1. Co₂SiGe₂ in P3̄m1, No. 164: SCAN+rVV10 near-Fermi-level density of states (DOS, window half-width ≈ 0.2 eV) 0.429 states/eV per atom
2. CdSnTeO6 in P312: DFT-HSE06 calculated smallest direct gap 3.760 eV
3. Ti₆Nb₂VZn₃ in Cmmm, No. 65, -1.2% (001) biaxial strain: DFT-HSE06 cell volume per atom 16.1 Å^3/atom
4. KGeO₂H in Cmcm, No. 63: DFT-HSE06 calculated bandgap energy 5.00 eV
5. AgAl₂B₆ in P6/mmm, No. 191: rSCAN enthalpy of formation 0.20 eV per atom
6. LiCd₂InSe₄ in I4̄2m, No. 121: AM05 cell volume per atom 27.5 Å^3/atom
7. IrAgCu₂Al₄ in P3m1, No. 156: PET-OMat-S (machine-learned potential) lowest Γ-point phonon frequency excluding acoustic modes (imaginary reported as negative) 68.20 cm-1
8. Sr₂Cr₂OSe₂F₂ in I4/mmm, No. 139, at p = 12 GPa: DFT-HSE06 largest on-site spin moment 3.234 μB